Calculated properties

Within DLPNO-CCSD(T)/CBS//B3LYP-D4 plus ωB97M-V/SMD solvation, the aqueous reaction of water with the SiO₂ model cluster Si(OH)₂F-OSi(OH)₃ that breaks the Si–O bond (2 further explicit waters, in pure water, associative path) (remark: this method missed its lab check; in ωB97M-V/SMD it lies below a neighboring minimum, so is no barrier from that side) is found to have a G(TS2) − G(separated reactants) for H transfer at 25 °C of 61.3 kJ/mol and a ΔG(TS3, H transfer) vs. separated reactants at 25 °C of 68.4 kJ/mol.
the cleavage of the Ge-H bond of GeH₂(GeH₃)-H (a cluster model of germanium) by OH⁻ with N(CH₃)₄⁺ in aqueous solution (3 further explicit waters, etchant at 1 mol/L, its parts already together, direct path with no adduct) was studied in ωB97M-V/C-PCM//B3LYP-D4 (remark: this method missed its lab check; in ωB97M-V/SMD it lies below a neighboring minimum, so is no barrier from that side), where its G(TS2) − G(separated reactants) for H transfer at 25 °C equals 104.2 kJ/mol.
Ge–Si oxidation by H₂O₂(aq) in SiGe modeled as the Ge(OH)F₂-SiH₃ cluster (3 further explicit waters, etchant at 1 mol/L, multistep oxidation) was studied in r2SCAN-D4/SMD//B3LYP-D4 (remark: this method missed its lab check; in ωB97M-V/SMD it lies below a neighboring minimum, so is no barrier from that side), where its G(TS2) − G(separated reactants) for H transfer at 25 °C equals -35.6 kJ/mol.
Within PBE0-D3(BJ)/SMD//B3LYP-D4, the reaction SiH₂(SiH₃)-SiH₃ + F⁻ (Si-Si cleavage, aqueous, Si cluster model) (2 further explicit waters, etchant at 1 mol/L, associative path) (remark: this method missed its lab check; no saddle was found, so a constrained structure stands in for it) is found to have a ΔG‡ of TS2 (Si–Si scission, 25 °C) measured from the separated reactants of 94.9 kJ/mol.
the combined attack of HF and H₃O⁺ on a GeH(SiH₃)₂-OH cluster representing SiGe with Ge–O bond rupture in aqueous medium (3 further explicit waters, etchant at 1 mol/L, its parts already together, associative path) was studied in ωB97M-V/SMD//B3LYP-D4 (remark: this method missed its lab check; no saddle was found, so a constrained structure stands in for it), where its Gibbs free energy change ΔG on going from the separated reactants to the second TS (Ge–O scission) at 25 °C equals 11.1 kJ/mol.
F⁻-induced Ti–N scission under aqueous conditions in the TiF₃-NHTi(OH)₃ cluster model of an oxidized titanium nitride surface (3 further explicit waters, etchant at 1 mol/L, a path on which the metal first binds the new group) was studied in PBE0-D3(BJ)/SMD//B3LYP-D4 (remark: this method missed its lab check; no saddle was found, so a constrained structure stands in for it; includes the metal's uptake of water; the metal may hold too few waters; forms with a further bridge, which can be much lower, were left out), where its Gibbs free energy change ΔG on going from the separated reactants to the second TS (Ti–N scission) at 25 °C equals -66.2 kJ/mol.
Within r2SCAN-D4/SMD//B3LYP-D4, the reaction of H₃PO₄ with Hf(OH)₃–OHf(OH)₃ (model compound for HfO₂) that cleaves the Hf–O linkage in aqueous solution (2 further explicit waters, etchant at 1 mol/L, a path on which the metal first binds the new group) (remark: this method missed its lab check; in ωB97M-V/SMD it lies below a neighboring minimum, so is no barrier from that side; includes the metal's uptake of water; the metal may hold too few waters; forms with a further bridge, which can be much lower, were left out) is found to have a G(TS2) − G(separated reactants) for H transfer at 25 °C of -89.2 kJ/mol and a free energy ΔG at 25 °C of transition state 4 (formation of the Hf-O bond) relative to the free reactants of -130.4 kJ/mol.
Within r2SCAN-D4/SMD//B3LYP-D4, the aqueous cleavage of the Sn-O bond of Sn(OH)-OSnOH (a cluster model of SnO) by H2O2 (keeping its O-O bond) (3 further explicit waters, etchant at 1 mol/L, a path on which the metal first binds the new group) (remark: this method missed its lab check; in ωB97M-V/SMD it lies below a neighboring minimum, so is no barrier from that side; includes the metal's uptake of water; the metal may hold too few waters; forms with a further bridge, which can be much lower, were left out) is found to have a Gibbs free energy ΔG at 25 °C of the second transition state, in which the Sn–O bond forms and hydrogen is transferred, referenced to infinitely separated reactants of -89.3 kJ/mol.
aqueous H₂O₂/F⁻ oxidation of the Ge-Si bond in a GeH(OH)₂-SiH₃ cluster representing SiGe (3 further explicit waters, etchant at 1 mol/L, its parts already together, multistep oxidation) was studied in LC-ωPBE-D3(BJ)/SMD//B3LYP-D4 (remark: this method missed its lab check; no saddle was found, so a constrained structure stands in for it), where its Gibbs free energy change ΔG on going from the separated reactants to the second TS (Ge–Si scission) at 25 °C equals 56.4 kJ/mol, its Gibbs energy at 25 °C of the third activated complex (formation of the Si–O bond and transfer of hydrogen) taking the separated reactants as zero equals 52.3 kJ/mol and its free energy of the fourth transition state (Si–F bond breaking with hydrogen transfer) with respect to the isolated reactants at 25 °C equals 65.8 kJ/mol.
Within r2SCAN-D4/SMD//B3LYP-D4, the aqueous cleavage of the Si-O bond of Si(OH)3-OSi(OH)3 (a cluster model of SiO2) by HF (2 further explicit waters, etchant at 1 mol/L, associative path) (remark: this method missed its lab check; in ωB97M-V/SMD it lies below a neighboring minimum, so is no barrier from that side) is found to have a G(TS2) − G(separated reactants) for H transfer at 25 °C of 27.7 kJ/mol.
Within DLPNO-CCSD(T)/CBS//B3LYP-D4 plus ωB97M-V/SMD solvation, the reaction of F⁻ with SiH₃-SiH₃ in water breaking the Si-Si bond (cluster model of Si) (6 further explicit waters, etchant at 1 mol/L, associative path) (remark: this method missed its lab check; no saddle was found, so a constrained structure stands in for it) is found to have a ΔG‡ of TS2 (Si–Si scission, 25 °C) measured from the separated reactants of 86.1 kJ/mol and a G_rel of the 3rd TS (Si-O bond-forming step, T = 25 °C, zero at separated reactants) of 86.1 kJ/mol.
Within PBE0-D3(BJ)/SMD//B3LYP-D4, the Si(NH₂)₂(OH)-NHSiH₃ + H₃PO₄ reaction in water (Si–N bond breaking, silicon nitride cluster model) (no further explicit waters, etchant at 1 mol/L, associative path) (remark: this method missed its lab check; the vibrations don't confirm a saddle) is found to have a G(TS2) − G(separated reactants) for H transfer at 25 °C of -39.6 kJ/mol.
the aqueous oxidation of the Si-Si bond of Si(OH)3-SiH(SiH3)2 (a cluster model of silicon) by peracetic acid (3 further explicit waters, etchant at 1 mol/L, multistep oxidation) was studied in PBE0-D3(BJ)/SMD//B3LYP-D4 (remark: this method missed its lab check; in ωB97M-V/SMD it lies below a neighboring minimum, so is no barrier from that side), where its G(TS2) − G(separated reactants) for H transfer at 25 °C equals 47.8 kJ/mol.
Within PBE0-D3(BJ)/SMD//B3LYP-D4, the hydrolytic cleavage of the Si-C bond in aqueous Si(OH)₃-CH₃ (a cluster representing a low-k OSG dielectric) (6 further explicit waters, in pure water, dissociative path) (remark: this method missed its lab check; no saddle was found, so a constrained structure stands in for it) is found to have a G(TS2) − ΣG(isolated reactants) for the Si–O bond-forming step at 25 °C of 129.2 kJ/mol.
the reaction of SiF₃-PH₂ (a cluster model of phosphorus-doped silicon) with water in aqueous solution that cleaves the Si-P bond (3 further explicit waters, in pure water, associative path) was studied in PBE0-D3(BJ)/SMD//B3LYP-D4 (remark: this method missed its lab check; in ωB97M-V/SMD it lies below a neighboring minimum, so is no barrier from that side), where its G(TS2) − G(separated reactants) for H transfer at 25 °C equals 9.0 kJ/mol.
the aqueous cleavage of the Si-N bond of Si(CH3)2(NH2)-NHSiH3 (a cluster model of SiCN) by HF2⁻ with NH4⁺ (3 further explicit waters, etchant at 1 mol/L, its parts already together, associative path) was studied in PBE0-D3(BJ)/SMD//B3LYP-D4 (remark: this method missed its lab check; in ωB97M-V/SMD it lies below a neighboring minimum, so is no barrier from that side), where its G(TS2) − G(separated reactants) for H transfer at 25 °C equals 5.7 kJ/mol.
neutral hydrolysis in water of the Si–C linkage in SiF₃–CH₂Cl (cluster model of a low-k film as made or after plasma exposure) (3 further explicit waters, in pure water, associative path) was studied in PBE0-D3(BJ)/SMD//B3LYP-D4 (remark: this method missed its lab check; in ωB97M-V/SMD it lies below a neighboring minimum, so is no barrier from that side), where its G(TS2) − G(separated reactants) for H transfer at 25 °C equals 11.8 kJ/mol.
Within ωB97M-V/SMD//B3LYP-D4, Si–Ge oxidation by H₂SO₅(aq) in SiGe modeled as the SiH(OH)₂-GeH₃ cluster (3 further explicit waters, etchant at 1 mol/L, its parts already together, multistep oxidation) (remark: this method missed its lab check; in ωB97M-V/SMD it lies below a neighboring minimum, so is no barrier from that side) is found to have a G(TS2) − G(separated reactants) for H transfer at 25 °C of 40.1 kJ/mol.
Within r2SCAN-D4/SMD//B3LYP-D4, the reaction of HF with SiF₃–OSi(OH)₃ (model compound for SiO₂) that cleaves the Si–O linkage in aqueous solution (no further explicit waters, etchant at 1 mol/L, associative path) (remark: this method missed its lab check; no saddle was found, so a constrained structure stands in for it) is found to have a Gibbs free energy change ΔG on going from the separated reactants to the second TS (Si–O scission) at 25 °C of 11.2 kJ/mol.
Ti-N bond rupture in aqueous solution for the cluster Ti(OH)₃-NHTi(OH)₃ (model of the oxidized Ti nitride surface) attacked by HO₂⁻ with its O-O bond left intact (3 further explicit waters, etchant at 1 mol/L, a path on which the metal first binds the new group) was studied in ωB97M-V/C-PCM//B3LYP-D4 (remark: this method missed its lab check; in ωB97M-V/SMD it lies below a neighboring minimum, so is no barrier from that side; includes the metal's uptake of water; the metal may hold too few waters; forms with a further bridge, which can be much lower, were left out), where its G(TS2) − G(separated reactants) for H transfer at 25 °C equals -89.0 kJ/mol.
Ge–Ge bond breaking in Ge(OGeH₃)₃–GeH₃ by HF₂⁻ in aqueous medium, a molecular model of germanium covered by its native oxide (3 further explicit waters, etchant at 1 mol/L, associative path) was studied in ωB97M-V/SMD//B3LYP-D4 (remark: this method missed its lab check; no saddle was found, so a constrained structure stands in for it), where its ΔG‡ of TS2 (Ge–Ge scission, 25 °C) measured from the separated reactants equals 138.9 kJ/mol.
the aqueous cleavage of the Ge-O bond of Ge(OH)F2-OSiH3 (a cluster model of SiGe's oxide) by H2O2 (keeping its O-O bond) (3 further explicit waters, etchant at 1 mol/L, associative path) was studied in LC-ωPBE-D3(BJ)/SMD//B3LYP-D4 (remark: this method missed its lab check; in ωB97M-V/SMD it lies below a neighboring minimum, so is no barrier from that side), where its G(TS2) − G(separated reactants) for H transfer at 25 °C equals 13.9 kJ/mol.
Within ωB97M-V/C-PCM//B3LYP-D4, the aqueous reaction of water with the SiO₂ model cluster Si(OH)₃-OSi(OH)₂F that breaks the Si–O bond (3 further explicit waters, in pure water, associative path) (remark: this method missed its lab check; in ωB97M-V/SMD it lies below a neighboring minimum, so is no barrier from that side) is found to have a G(TS2) − G(separated reactants) for H transfer at 25 °C of 73.1 kJ/mol and a G(TS3, Si-O breaking + H transfer) − G(separated reactants) at 25 °C of 76.2 kJ/mol.
Within PBE0-D3(BJ)/SMD//B3LYP-D4, the aqueous cleavage of the Hf-O bond of HfF3-OSi(OH)3 (a cluster model of a silicate of Hf) by HF2⁻ (3 further explicit waters, etchant at 1 mol/L, a path on which the metal first binds the new group) (remark: this method missed its lab check; includes the metal's uptake of water; the metal may hold too few waters; forms with a further bridge, which can be much lower, were left out) is found to have a Gibbs free energy ΔG at 25 °C of the second transition state, in which the Hf–F bond forms and hydrogen is transferred, referenced to infinitely separated reactants of -57.8 kJ/mol, a G(INT2) − G(separated reactants) at 25 °C (bond intact, new non-aqua ligand on the metal) of -111.9 kJ/mol and a free energy of intermediate 3 with respect to the isolated reactants at 25 °C (bond not yet cleaved, metal bearing a new group other than water) of -118.4 kJ/mol.
Within ωB97M-V/C-PCM//B3LYP-D4, aqueous-phase B–N bond cleavage of B(NH₂)(OH)–NHB(NH₂)₂ by molecular HF (cluster model of boron nitride) (3 further explicit waters, etchant at 1 mol/L, associative path) (remark: this method missed its lab check; in ωB97M-V/SMD it lies below a neighboring minimum, so is no barrier from that side) is found to have a G(TS2) − G(separated reactants) for H transfer at 25 °C of 13.0 kJ/mol and a ΔG(TS3, H transfer) vs. separated reactants at 25 °C of 15.8 kJ/mol.
Within r2SCAN-D4/SMD//B3LYP-D4, the Si–N bond-breaking reaction between OH⁻ and a cluster mimicking silicon nitride (Si(NH₂)₃-NH₂) under aqueous conditions (2 further explicit waters, etchant at 1 mol/L, associative path) (remark: this method missed its lab check; in ωB97M-V/SMD it lies below a neighboring minimum, so is no barrier from that side) is found to have a G(TS2) − G(separated reactants) for H transfer at 25 °C of 30.2 kJ/mol.
Within PBE0-D3(BJ)/SMD//B3LYP-D4, the aqueous cleavage of the Si-C bond of Si(CH3)(OH)2-CH3 (a cluster model of a low-k organosilicate) by acid hydrolysis with H3O⁺ (3 further explicit waters, etchant at 1 mol/L, dissociative path) (remark: this method missed its lab check; no saddle was found, so a constrained structure stands in for it; probably too high, as the hydronium must stay beside the bond) is found to have a G(TS2) − ΣG(isolated reactants) for the Si–O bond-forming step at 25 °C of 112.7 kJ/mol.
Within ωB97M-V/SMD//B3LYP-D4, the aqueous cleavage of the In-O bond of In(OH)2(H2O)-OSn(OH)3 (a cluster model of an oxide of In, Ga, Zn or Sn, such as IGZO or ITO) by oxalic acid (3 further explicit waters, etchant at 1 mol/L, a path on which the metal first binds the new group) (remark: this method missed its lab check; no saddle was found, so a constrained structure stands in for it; includes the metal's uptake of water; the metal may hold too few waters; forms with a further bridge, which can be much lower, were left out) is found to have a G(TS2) − ΣG(isolated reactants) for the In–O bond-forming step at 25 °C of -92.6 kJ/mol.
Within ωB97M-V/SMD//B3LYP-D4, SiF₃-SiH₃ + H₂O₂ + F⁻ in water, oxidation at the Si-Si bond (cluster model of silicon) (3 further explicit waters, etchant at 1 mol/L, its parts already together, multistep oxidation) (remark: this method missed its lab check; in ωB97M-V/SMD it lies below a neighboring minimum, so is no barrier from that side) is found to have a ΔG(TS2) vs. separated reactants (Si–O formation, 2 H transfers, 25 °C) of 15.3 kJ/mol.
Within PBE0-D3(BJ)/SMD//B3LYP-D4, the cleavage of the Si–Cl bond in Si(SiH₃)₃–Cl (a cluster model of halogen-etched silicon) by HF in aqueous solution (3 further explicit waters, etchant at 1 mol/L, associative path) (remark: this method missed its lab check; no saddle was found, so a constrained structure stands in for it) is found to have a Gibbs free energy change ΔG on going from the separated reactants to the second TS (Si–Cl scission) at 25 °C of 19.5 kJ/mol.
Si-Ge bond breaking by H2O, with assistance from NH₃, in the water-solvated SiH(OH)₂-GeH₃ cluster model of SiGe (3 further explicit waters, etchant at 1 mol/L, associative path) was studied in ωB97M-V/C-PCM//B3LYP-D4 (remark: this method missed its lab check; in ωB97M-V/SMD it lies below a neighboring minimum, so is no barrier from that side), where its Gibbs free energy change ΔG on going from the separated reactants to the second TS (Si–Ge scission) at 25 °C equals 33.9 kJ/mol.
Ti–O bond cleavage by F⁻ in the titanium silicate cluster model TiF₃-OSi(OH)₃ in aqueous solution (3 further explicit waters, etchant at 1 mol/L, a path on which the metal first binds the new group) was studied in PBE0-D3(BJ)/SMD//B3LYP-D4 (remark: this method missed its lab check; the vibrations don't confirm a saddle; includes the metal's uptake of water; the metal may hold too few waters; forms with a further bridge, which can be much lower, were left out), where its Gibbs free energy change ΔG on going from the separated reactants to the second TS (Ti–O scission) at 25 °C equals -35.5 kJ/mol.